Simulation summary

diffusion of B along the Mo(110)–β-Si3N4(0001) coincidence boundary, matched at 15:2 surface cells, rotated by 19.5°, Si3N4 strained by 3.6% and 1.5% | PBEsol (remark: the same calculation in r2SCAN missed its lab check; an idealized interface; some host atoms leave their sites in the lowest form) | energy of the interstitial B above the most stable state of B there: 0.00 eV